Simulation summary

formula, space group, case, functional, remark, result
NiCu, P-6m2, -3% (0001) biaxial strain, GGA-PBEsol, doubtful, unit-cell edge length a 2.400 Å; lattice parameter c 20.91 Å; density ρ 9.730 g/cc; average nearest-neighbor distance ⟨d_NN⟩ 2.400 Å; smallest first-neighbour distance of copper 2.400 Å; longest Cu–neighbour distance in the first coordination sphere 2.552 Å
In2Ga, P-62m, -, GGA-PBE, doubtful, density of states N(E) averaged over approximately E_F ± 0.2 eV 0.409 states/eV per atom